Relaxed structures from a DFT study of an adatom of Cl on the Se face on free-standing monolayer WSSe (Janus 2H)

They can include metastable forms and reference structures, such as a clean host or a free molecule. Learned potentials proposed many of the starting structures, and made any amorphous part.

A slab (ClS81Se81W81, charge +1), relaxed in r2SCAN+rVV10:
244
Lattice="29.1016 0 0 -14.5508 25.2028 0 0 0 19" pbc="T T F"
Cl 27.487 0.932 6.685
Se 12.934 1.87 9.05
Se -6.469 13.066 9.046
Se -3.234 13.064 9.043
Se 0.001 13.064 9.043
Se 3.236 13.066 9.046
Se 6.47 13.067 9.05
Se 19.398 13.067 9.05
Se -8.087 15.868 9.046
Se -4.853 15.867 9.039
Se -1.617 15.867 9.037
Se 1.619 15.867 9.039
Se 4.853 15.868 9.046
Se -6.47 18.67 9.043
Se -3.234 18.669 9.037
Se 0.001 18.669 9.037
Se 3.237 18.67 9.043
Se -4.853 21.471 9.043
Se -1.617 21.472 9.039
Se 1.62 21.471 9.043
Se -3.235 24.272 9.046
Se 0.001 24.272 9.046
Se 0.002 1.868 9.078
Se 3.225 1.869 9.083
Se 6.462 1.869 9.065
Se 9.698 1.869 9.054
Se 16.17 1.869 9.054
Se 19.407 1.87 9.065
Se 22.644 1.87 9.084
Se 25.866 1.867 9.078
Se -1.617 4.661 9.068
Se 1.614 4.658 9.083
Se 4.847 4.665 9.073
Se 8.081 4.668 9.061
Se 11.317 4.669 9.054
Se 14.551 4.669 9.054
Se 17.787 4.668 9.06
Se 21.021 4.665 9.073
Se 24.254 4.658 9.083
Se -3.234 7.462 9.066
Se 0 7.462 9.066
Se 3.233 7.461 9.065
Se 6.466 7.465 9.061
Se 9.699 7.467 9.055
Se 12.934 7.468 9.054
Se 16.169 7.467 9.055
Se 19.402 7.465 9.06
Se 22.635 7.461 9.065
Se -4.851 10.263 9.054
Se -1.617 10.264 9.051
Se 1.618 10.263 9.052
Se 4.851 10.264 9.054
Se 8.085 10.267 9.054
Se 11.318 10.267 9.054
Se 14.55 10.267 9.054
Se 17.783 10.267 9.054
Se 21.017 10.264 9.054
Se 9.702 13.068 9.054
Se 12.934 13.069 9.055
Se 16.166 13.068 9.054
Se 8.087 15.87 9.054
Se 11.319 15.87 9.06
Se 14.549 15.87 9.061
Se 17.781 15.87 9.054
Se -9.706 18.67 9.052
Se 6.471 18.67 9.054
Se 9.706 18.672 9.065
Se 12.934 18.673 9.073
Se 16.162 18.672 9.065
Se -11.322 21.471 9.066
Se -8.087 21.471 9.051
Se 4.854 21.471 9.051
Se 8.089 21.471 9.066
Se 11.324 21.476 9.083
Se 14.544 21.476 9.084
Se -12.939 24.272 9.068
Se -9.705 24.272 9.066
Se -6.471 24.273 9.052
Se 3.237 24.272 9.054
Se 6.471 24.272 9.066
Se 9.706 24.272 9.068
Se 12.934 24.268 9.079
W 9.702 -0.001 10.748
W 12.934 0 10.745
W 16.166 -0.001 10.748
W 11.318 2.8 10.75
W 14.55 2.8 10.75
W -6.467 11.203 10.748
W -3.233 11.202 10.748
W -0.001 11.202 10.746
W 3.234 11.203 10.748
W 6.467 11.201 10.75
W 19.401 11.201 10.75
W -8.084 14.001 10.745
W -4.85 14.002 10.74
W -1.617 14.003 10.738
W 1.617 14.002 10.74
W 4.85 14.001 10.745
W 8.084 14.001 10.75
W 17.784 14.001 10.75
W -9.699 16.801 10.748
W -6.467 16.802 10.74
W -3.234 16.802 10.735
W 0 16.802 10.735
W 3.233 16.802 10.74
W 6.466 16.801 10.748
W -8.082 19.602 10.746
W -4.849 19.602 10.738
W -1.617 19.603 10.735
W 1.616 19.602 10.738
W 4.85 19.602 10.748
W -6.467 22.401 10.746
W -3.234 22.402 10.74
W 0 22.402 10.74
W 3.233 22.402 10.748
W 6.47 0.001 10.759
W 19.398 0.002 10.759
W 25.879 0.006 10.771
W 29.091 0.007 10.771
W 1.624 2.804 10.798
W 4.85 2.8 10.773
W 8.085 2.8 10.759
W 17.783 2.8 10.757
W 21.018 2.8 10.773
W 24.245 2.805 10.799
W 27.485 2.788 10.771
W -3.226 5.6 10.771
W -0.007 5.601 10.771
W 3.233 5.601 10.773
W 6.47 5.602 10.763
W 9.702 5.601 10.754
W 12.934 5.601 10.752
W 16.167 5.601 10.754
W 19.398 5.602 10.763
W 22.635 5.601 10.773
W -4.853 8.403 10.759
W -1.617 8.404 10.758
W 1.62 8.403 10.759
W 4.85 8.402 10.758
W 8.084 8.402 10.754
W 11.317 8.401 10.752
W 14.551 8.401 10.752
W 17.784 8.402 10.754
W 21.017 8.402 10.757
W 9.701 11.201 10.752
W 12.934 11.201 10.752
W 16.167 11.201 10.752
W 11.317 14.001 10.754
W 14.551 14.001 10.754
W 9.7 16.801 10.757
W 12.934 16.798 10.763
W 16.169 16.801 10.759
W -11.317 19.599 10.759
W 8.083 19.598 10.759
W 11.317 19.602 10.773
W 14.551 19.603 10.773
W -12.931 22.409 10.771
W -9.697 22.401 10.759
W 6.464 22.401 10.759
W 9.698 22.409 10.771
W 12.933 22.395 10.799
W -11.322 25.197 10.771
W 8.088 25.196 10.771
S -0.006 1.864 12.314
S 3.243 1.863 12.309
S 6.476 1.864 12.293
S 9.705 1.864 12.282
S 12.934 1.865 12.279
S 16.164 1.864 12.282
S 19.392 1.864 12.294
S 22.626 1.863 12.309
S 25.874 1.863 12.315
S -1.617 4.669 12.299
S 1.618 4.677 12.309
S 4.857 4.671 12.298
S 8.089 4.668 12.29
S 11.32 4.666 12.282
S 14.548 4.666 12.282
S 17.779 4.668 12.288
S 21.011 4.671 12.299
S 24.25 4.677 12.309
S -3.232 7.475 12.29
S -0.001 7.475 12.29
S 3.236 7.477 12.293
S 6.47 7.471 12.29
S 9.701 7.468 12.284
S 12.934 7.468 12.283
S 16.167 7.468 12.284
S 19.398 7.471 12.288
S 22.633 7.477 12.293
S -4.851 10.274 12.282
S -1.617 10.277 12.282
S 1.616 10.275 12.281
S 4.85 10.273 12.282
S 8.084 10.271 12.282
S 11.318 10.267 12.283
S 14.55 10.267 12.283
S 17.784 10.271 12.282
S 21.019 10.273 12.282
S -6.465 13.073 12.275
S -3.232 13.073 12.271
S -0.002 13.073 12.271
S 3.232 13.073 12.275
S 6.466 13.069 12.279
S 9.698 13.067 12.282
S 12.934 13.067 12.284
S 16.17 13.067 12.282
S 19.403 13.069 12.279
S -8.079 15.868 12.275
S -4.849 15.869 12.268
S -1.617 15.871 12.266
S 1.615 15.869 12.268
S 4.845 15.868 12.275
S 8.079 15.866 12.282
S 11.316 15.863 12.288
S 14.553 15.863 12.29
S 17.789 15.866 12.282
S -9.694 18.665 12.281
S -6.462 18.668 12.271
S -3.231 18.667 12.266
S -0.002 18.667 12.266
S 3.229 18.668 12.271
S 6.462 18.665 12.282
S 9.693 18.662 12.293
S 12.934 18.661 12.298
S 16.175 18.662 12.293
S -11.31 21.466 12.291
S -8.076 21.464 12.282
S -4.847 21.465 12.271
S -1.617 21.467 12.268
S 1.614 21.465 12.271
S 4.842 21.464 12.282
S 8.077 21.466 12.29
S 11.31 21.463 12.309
S 14.558 21.463 12.309
S -12.933 24.268 12.299
S -9.695 24.265 12.291
S -6.461 24.266 12.281
S -3.23 24.265 12.275
S -0.003 24.265 12.275
S 3.228 24.267 12.282
S 6.461 24.264 12.291
S 9.699 24.268 12.3
S 12.934 24.276 12.315

A slab (ClS36Se36W36, net moment 1 μB), relaxed in r2SCAN+rVV10:
109
Lattice="19.4011 0 0 -9.7005 16.8018 0 0 0 19" pbc="T T F"
Cl 8.653 15.544 6.647
Se -0.003 1.87 9.114
Se 3.23 1.866 9.12
Se 6.463 1.868 9.12
Se 9.697 1.869 9.12
Se 12.93 1.869 9.122
Se 16.161 1.874 9.12
Se -1.62 4.67 9.117
Se 1.614 4.669 9.116
Se 4.848 4.668 9.118
Se 8.081 4.669 9.12
Se 11.313 4.669 9.12
Se 14.546 4.671 9.119
Se -3.237 7.469 9.117
Se -0.003 7.469 9.116
Se 3.231 7.469 9.116
Se 6.465 7.469 9.118
Se 9.697 7.47 9.12
Se 12.93 7.469 9.119
Se -4.853 10.269 9.118
Se -1.62 10.269 9.117
Se 1.613 10.269 9.116
Se 4.847 10.269 9.116
Se 8.083 10.271 9.12
Se 11.316 10.269 9.12
Se -6.469 13.069 9.118
Se -3.236 13.069 9.118
Se -0.004 13.07 9.118
Se 3.229 13.07 9.117
Se 6.462 13.069 9.114
Se 9.703 13.063 9.116
Se -8.078 15.869 9.116
Se -4.852 15.869 9.12
Se -1.621 15.87 9.119
Se 1.611 15.871 9.12
Se 4.841 15.87 9.12
Se 8.085 15.867 9.167
W 0.006 0.001 10.816
W 3.232 -0.002 10.82
W 6.464 0.002 10.818
W 9.696 0.002 10.818
W 12.928 0.001 10.819
W 16.151 0.009 10.826
W -1.619 2.801 10.815
W 1.611 2.803 10.815
W 4.846 2.802 10.817
W 8.08 2.802 10.818
W 11.313 2.802 10.819
W 14.547 2.805 10.819
W -0.002 5.603 10.814
W 3.231 5.602 10.815
W 6.463 5.603 10.816
W 9.697 5.603 10.818
W 12.93 5.603 10.818
W 16.164 5.603 10.816
W -4.853 8.403 10.817
W -1.619 8.402 10.815
W 1.614 8.402 10.814
W 4.847 8.402 10.815
W 8.08 8.403 10.817
W 11.314 8.402 10.818
W -6.469 11.202 10.817
W -3.236 11.202 10.816
W -0.003 11.202 10.815
W 3.23 11.202 10.814
W 6.461 11.204 10.815
W 9.701 11.203 10.82
W -8.086 14.003 10.817
W -4.852 14.002 10.817
W -1.62 14.003 10.817
W 1.613 14.003 10.816
W 4.848 14.003 10.815
W 8.086 13.995 10.817
S -0.003 1.87 12.346
S 3.228 1.869 12.346
S 6.463 1.869 12.348
S 9.696 1.869 12.348
S 12.93 1.869 12.348
S -1.619 4.669 12.344
S 1.613 4.67 12.344
S 4.846 4.669 12.346
S 8.079 4.67 12.347
S 11.313 4.67 12.348
S 14.548 4.672 12.347
S -3.235 7.47 12.346
S -0.002 7.469 12.344
S 3.23 7.469 12.344
S 6.463 7.47 12.346
S 9.697 7.47 12.348
S 12.932 7.47 12.347
S -4.852 10.269 12.347
S -1.619 10.269 12.345
S 1.614 10.268 12.344
S 4.846 10.269 12.344
S 8.079 10.271 12.346
S 11.317 10.268 12.348
S -6.469 13.069 12.346
S -3.235 13.068 12.347
S -0.003 13.068 12.346
S 3.231 13.068 12.344
S 6.463 13.069 12.346
S -4.851 15.868 12.348
S -1.62 15.869 12.347
S 1.611 15.869 12.347
S 16.164 1.874 12.352
S 9.701 13.069 12.351
S -8.084 15.867 12.351
S 4.842 15.868 12.352
S 8.082 15.87 12.353

A slab (ClS36Se36W36, net moment 1 μB), relaxed in rev-vdW-DF2:
109
Lattice="19.4273 0 0 -9.7137 16.8245 0 0 0 19" pbc="T T F"
Cl 9.705 14.963 6.647
Se -0.009 1.871 9.078
Se 3.228 1.867 9.095
Se 6.465 1.874 9.095
Se 9.704 1.876 9.093
Se 12.943 1.874 9.095
Se 16.18 1.867 9.094
Se -1.629 4.675 9.087
Se 1.61 4.675 9.087
Se 4.848 4.676 9.091
Se 8.086 4.678 9.093
Se 11.322 4.678 9.093
Se 14.56 4.676 9.091
Se -3.249 7.482 9.086
Se -0.009 7.483 9.083
Se 3.23 7.482 9.086
Se 6.469 7.483 9.091
Se 9.704 7.484 9.095
Se 12.94 7.483 9.091
Se -4.869 10.288 9.088
Se -1.628 10.287 9.083
Se 1.61 10.287 9.083
Se 4.85 10.288 9.087
Se 8.092 10.291 9.095
Se 11.316 10.291 9.095
Se -6.488 13.093 9.078
Se -3.25 13.093 9.087
Se -0.009 13.093 9.086
Se 3.231 13.093 9.087
Se 6.469 13.093 9.078
Se 9.704 13.087 9.078
Se -8.101 15.897 9.078
Se -4.873 15.899 9.095
Se -1.63 15.897 9.091
Se 1.611 15.897 9.091
Se 4.854 15.899 9.094
Se 8.082 15.897 9.078
W 3.23 0.006 10.822
W 6.466 0.003 10.809
W 9.704 0.005 10.806
W 12.943 0.003 10.809
W 16.178 0.006 10.822
W 1.605 2.805 10.802
W 4.845 2.81 10.809
W 8.085 2.809 10.809
W 11.323 2.809 10.809
W 14.563 2.81 10.809
W 17.803 2.805 10.802
W -0.009 5.615 10.8
W 3.228 5.613 10.803
W 6.466 5.614 10.806
W 9.704 5.613 10.809
W 12.943 5.613 10.806
W 16.18 5.613 10.803
W -1.628 8.417 10.799
W 1.609 8.417 10.799
W 4.848 8.418 10.803
W 8.084 8.419 10.809
W 11.325 8.419 10.809
W 14.561 8.418 10.803
W -3.246 11.221 10.8
W -0.009 11.222 10.799
W 3.227 11.221 10.8
W 6.468 11.227 10.802
W 9.704 11.22 10.822
W 12.94 11.227 10.802
W -4.872 14.025 10.802
W -1.629 14.026 10.803
W 1.61 14.026 10.802
W 4.853 14.025 10.802
W 8.092 14.029 10.792
W 11.317 14.029 10.792
W 9.704 16.822 10.792
S -0.01 1.87 12.341
S 6.466 1.874 12.35
S 9.704 1.874 12.35
S 12.943 1.874 12.349
S -1.625 4.677 12.342
S 1.606 4.677 12.342
S 4.845 4.682 12.348
S 8.085 4.679 12.35
S 11.324 4.679 12.35
S 14.563 4.682 12.348
S -3.246 7.483 12.343
S -0.009 7.485 12.342
S 3.227 7.483 12.343
S 6.463 7.483 12.348
S 9.704 7.483 12.35
S 12.946 7.483 12.348
S -4.866 10.29 12.342
S -1.627 10.286 12.342
S 1.608 10.286 12.342
S 4.847 10.29 12.342
S -6.489 13.093 12.341
S -3.25 13.089 12.342
S -0.009 13.09 12.343
S 3.231 13.089 12.342
S 6.471 13.094 12.341
S 9.704 13.102 12.348
S -8.113 15.89 12.348
S -1.627 15.892 12.348
S 1.608 15.892 12.348
S 8.094 15.89 12.347
S 3.226 1.878 12.353
S 16.182 1.878 12.353
S 8.081 10.287 12.353
S 11.327 10.287 12.353
S -4.864 15.891 12.353
S 4.845 15.891 12.353

A slab (ClS81Se81W81, net moment 1 μB), relaxed in r2SCAN+rVV10:
244
Lattice="29.1016 0 0 -14.5508 25.2028 0 0 0 19" pbc="T T F"
Cl 13.506 23.925 6.647
Se 0 1.868 9.114
Se 3.234 1.864 9.12
Se 6.467 1.867 9.119
Se 9.7 1.867 9.119
Se 12.934 1.867 9.119
Se 16.168 1.867 9.119
Se 19.401 1.867 9.12
Se 22.634 1.867 9.122
Se 25.865 1.872 9.119
Se -1.617 4.668 9.117
Se 1.617 4.668 9.116
Se 4.851 4.666 9.118
Se 8.084 4.667 9.119
Se 11.317 4.667 9.119
Se 14.551 4.667 9.119
Se 17.784 4.667 9.119
Se 21.017 4.667 9.12
Se 24.25 4.669 9.119
Se -3.234 7.468 9.118
Se 0 7.468 9.117
Se 3.234 7.468 9.119
Se 6.467 7.468 9.119
Se 9.701 7.468 9.119
Se 12.934 7.468 9.119
Se 16.168 7.468 9.119
Se 19.401 7.468 9.119
Se 22.635 7.468 9.119
Se -4.85 10.268 9.119
Se -1.617 10.268 9.119
Se 1.617 10.268 9.119
Se 4.85 10.268 9.119
Se 8.084 10.268 9.119
Se 11.317 10.268 9.119
Se 14.551 10.268 9.119
Se 17.784 10.268 9.119
Se 21.018 10.268 9.119
Se -6.467 13.068 9.119
Se -3.233 13.068 9.119
Se 0 13.068 9.119
Se 3.234 13.068 9.119
Se 6.467 13.068 9.119
Se 9.701 13.068 9.119
Se 12.934 13.068 9.119
Se 16.168 13.068 9.119
Se 19.401 13.068 9.119
Se -8.084 15.868 9.119
Se -4.85 15.868 9.119
Se -1.617 15.868 9.119
Se 1.617 15.868 9.119
Se 4.85 15.868 9.119
Se 8.084 15.868 9.118
Se 11.318 15.869 9.118
Se 14.551 15.869 9.12
Se 17.784 15.869 9.119
Se -9.7 18.668 9.118
Se -6.467 18.669 9.118
Se -3.233 18.669 9.119
Se 0 18.669 9.119
Se 3.233 18.669 9.119
Se 6.467 18.669 9.117
Se 9.7 18.668 9.116
Se 12.936 18.67 9.12
Se 16.169 18.668 9.12
Se -11.316 21.468 9.118
Se -8.083 21.469 9.118
Se -4.85 21.469 9.119
Se -1.617 21.469 9.119
Se 1.617 21.469 9.119
Se 4.85 21.469 9.118
Se 8.083 21.469 9.117
Se 11.316 21.468 9.114
Se 14.556 21.462 9.116
Se -12.926 24.268 9.116
Se -9.699 24.268 9.12
Se -6.467 24.269 9.119
Se -3.234 24.269 9.119
Se 0 24.269 9.119
Se 3.233 24.269 9.119
Se 6.465 24.27 9.12
Se 9.694 24.269 9.12
Se 12.939 24.266 9.167
W 0.009 -0.001 10.816
W 6.467 0 10.818
W 9.7 0 10.816
W 12.934 0 10.816
W 16.168 0 10.816
W 19.4 0 10.818
W 22.632 -0.001 10.82
W 25.855 0.007 10.826
W -1.616 2.8 10.815
W 1.614 2.802 10.815
W 4.85 2.8 10.817
W 8.084 2.8 10.817
W 11.317 2.8 10.816
W 14.551 2.8 10.816
W 17.784 2.8 10.816
W 21.017 2.801 10.818
W 24.251 2.803 10.819
W -3.234 5.601 10.816
W 0.001 5.601 10.814
W 3.234 5.601 10.815
W 6.467 5.601 10.816
W 9.7 5.601 10.816
W 12.934 5.601 10.816
W 16.168 5.601 10.816
W 19.401 5.601 10.816
W 22.634 5.601 10.817
W -4.85 8.401 10.816
W -1.616 8.401 10.816
W 1.617 8.401 10.816
W 4.85 8.401 10.816
W 8.084 8.401 10.816
W 11.317 8.401 10.816
W 14.551 8.401 10.816
W 17.784 8.401 10.816
W 21.018 8.401 10.816
W -6.467 11.201 10.816
W -3.234 11.201 10.816
W 0 11.201 10.816
W 3.233 11.201 10.816
W 6.467 11.201 10.816
W 9.7 11.201 10.816
W 12.934 11.201 10.816
W 16.168 11.201 10.816
W 19.401 11.201 10.816
W -8.084 14.002 10.816
W -4.85 14.002 10.816
W -1.617 14.002 10.816
W 1.617 14.002 10.816
W 4.85 14.002 10.816
W 8.084 14.002 10.816
W 11.317 14.002 10.816
W 14.551 14.002 10.817
W 17.784 14.002 10.816
W -9.7 16.802 10.817
W -6.467 16.802 10.816
W -3.233 16.802 10.816
W 0 16.802 10.816
W 3.233 16.802 10.816
W 6.467 16.802 10.815
W 9.701 16.802 10.815
W 12.934 16.803 10.817
W 16.168 16.802 10.818
W -11.316 19.601 10.817
W -8.083 19.602 10.816
W -4.85 19.602 10.816
W -1.617 19.602 10.816
W 1.617 19.602 10.816
W 4.851 19.602 10.816
W 8.084 19.601 10.815
W 11.315 19.604 10.815
W 14.555 19.602 10.82
W -12.933 22.402 10.817
W -9.699 22.401 10.817
W -6.467 22.402 10.817
W -3.233 22.403 10.816
W 0 22.403 10.816
W 3.234 22.403 10.816
W 6.466 22.402 10.816
W 9.702 22.402 10.815
W 12.94 22.395 10.816
W -11.315 25.199 10.82
S 0 1.868 12.345
S 3.232 1.867 12.346
S 6.466 1.867 12.347
S 9.7 1.867 12.346
S 12.934 1.867 12.346
S 16.168 1.867 12.346
S 19.4 1.867 12.347
S 22.634 1.867 12.348
S -1.615 4.667 12.343
S 1.617 4.668 12.344
S 4.85 4.668 12.346
S 8.084 4.667 12.346
S 11.317 4.667 12.346
S 14.551 4.667 12.346
S 17.784 4.667 12.346
S 21.017 4.668 12.347
S 24.251 4.67 12.347
S -3.233 7.468 12.346
S 0.001 7.468 12.345
S 3.234 7.468 12.346
S 6.467 7.468 12.346
S 9.701 7.468 12.346
S 12.934 7.468 12.346
S 16.168 7.468 12.346
S 19.401 7.468 12.346
S 22.635 7.468 12.346
S -4.85 10.268 12.346
S -1.617 10.268 12.346
S 1.617 10.268 12.346
S 4.85 10.268 12.346
S 8.084 10.268 12.346
S 11.317 10.268 12.346
S 14.551 10.268 12.346
S 17.784 10.268 12.346
S 21.018 10.268 12.346
S -6.467 13.068 12.346
S -3.233 13.068 12.346
S 0 13.068 12.346
S 3.234 13.068 12.346
S 6.467 13.068 12.346
S 9.701 13.068 12.346
S 12.934 13.068 12.346
S 16.168 13.068 12.346
S 19.401 13.068 12.346
S -8.084 15.868 12.346
S -4.85 15.868 12.346
S -1.617 15.868 12.346
S 1.617 15.868 12.346
S 4.85 15.868 12.346
S 8.084 15.868 12.345
S 11.317 15.869 12.346
S 14.55 15.869 12.347
S 17.785 15.869 12.347
S -9.699 18.668 12.347
S -6.467 18.668 12.346
S -3.233 18.669 12.346
S 0 18.669 12.346
S 3.233 18.669 12.346
S 6.467 18.668 12.345
S 9.7 18.668 12.344
S 12.933 18.67 12.346
S 16.171 18.668 12.348
S -11.316 21.468 12.346
S -8.083 21.468 12.347
S -4.85 21.469 12.346
S -1.617 21.469 12.346
S 1.617 21.469 12.346
S 4.85 21.468 12.346
S 8.084 21.468 12.344
S 11.317 21.468 12.346
S -9.698 24.267 12.348
S -6.467 24.269 12.347
S -3.234 24.269 12.346
S 0 24.269 12.346
S 3.233 24.269 12.346
S 6.465 24.268 12.347
S 25.868 1.872 12.351
S 14.555 21.468 12.351
S -12.932 24.266 12.351
S 9.696 24.267 12.352
S 12.935 24.269 12.353

A slab (ClS36Se36W36, charge -1), relaxed in rev-vdW-DF2:
109
Lattice="19.4273 0 0 -9.7137 16.8245 0 0 0 19" pbc="T T F"
Cl 17.808 0.932 6.613
Se 0.001 1.87 9.099
Se 3.229 1.872 9.131
Se 6.474 1.87 9.13
Se 9.717 1.87 9.13
Se 12.961 1.871 9.131
Se 16.19 1.87 9.1
Se -1.619 4.667 9.117
Se 1.616 4.664 9.131
Se 4.855 4.671 9.134
Se 8.095 4.673 9.133
Se 11.336 4.672 9.134
Se 14.573 4.664 9.131
Se -3.238 7.474 9.126
Se 0 7.474 9.126
Se 3.238 7.474 9.131
Se 6.476 7.478 9.133
Se 9.714 7.478 9.133
Se 12.952 7.475 9.13
Se -4.858 10.281 9.127
Se -1.619 10.281 9.125
Se 1.62 10.281 9.127
Se 4.859 10.284 9.131
Se 8.094 10.285 9.134
Se 11.33 10.284 9.13
Se -6.478 13.088 9.126
Se -3.238 13.086 9.125
Se 0.001 13.086 9.125
Se 3.241 13.087 9.126
Se 6.483 13.093 9.131
Se 9.707 13.093 9.131
Se -8.1 15.893 9.116
Se -4.86 15.891 9.126
Se -1.619 15.891 9.127
Se 1.622 15.891 9.126
Se 4.863 15.893 9.117
Se 8.095 15.89 9.099
W 3.235 -0.001 10.839
W 12.955 -0.001 10.839
W 16.199 0.006 10.825
W 19.418 0.005 10.825
W 4.855 2.801 10.847
W 8.095 2.802 10.845
W 11.336 2.801 10.846
W 17.809 2.793 10.825
W -3.236 5.606 10.84
W -0.002 5.606 10.84
W 3.235 5.607 10.847
W 6.475 5.608 10.847
W 9.715 5.608 10.847
W 12.955 5.607 10.847
W -4.855 8.412 10.842
W -1.619 8.412 10.839
W 1.617 8.412 10.842
W 4.855 8.413 10.845
W 8.095 8.414 10.847
W 11.334 8.414 10.845
W -6.475 11.218 10.842
W -3.237 11.217 10.84
W 0 11.217 10.84
W 3.237 11.218 10.842
W 6.474 11.22 10.847
W 9.714 11.22 10.847
W -8.095 14.024 10.84
W -4.857 14.02 10.839
W -1.619 14.02 10.84
W 1.619 14.02 10.839
W 4.858 14.023 10.84
W -3.238 16.823 10.842
W 0.001 16.822 10.842
W 1.613 2.8 10.853
W 14.578 2.8 10.853
W 8.095 14.029 10.853
S -0.009 1.864 12.381
S 3.237 1.863 12.387
S 6.476 1.866 12.386
S 9.715 1.866 12.385
S 12.954 1.863 12.386
S 16.2 1.864 12.381
S -1.619 4.663 12.375
S 1.613 4.675 12.387
S 4.855 4.672 12.387
S 8.095 4.671 12.387
S 11.335 4.672 12.387
S 14.577 4.675 12.387
S -3.235 7.476 12.381
S -0.003 7.476 12.381
S 3.235 7.478 12.385
S 6.474 7.479 12.387
S 9.715 7.479 12.387
S 12.955 7.479 12.385
S -4.855 10.283 12.382
S -1.619 10.282 12.381
S 1.617 10.282 12.382
S 4.854 10.284 12.386
S 8.094 10.285 12.387
S 11.335 10.284 12.385
S -6.475 13.089 12.381
S -3.238 13.086 12.381
S 0 13.085 12.381
S 3.238 13.089 12.381
S 6.471 13.091 12.387
S 9.718 13.091 12.387
S -8.103 15.895 12.374
S -4.86 15.888 12.381
S -1.619 15.887 12.382
S 1.622 15.888 12.381
S 4.866 15.895 12.374
S 8.095 15.902 12.381
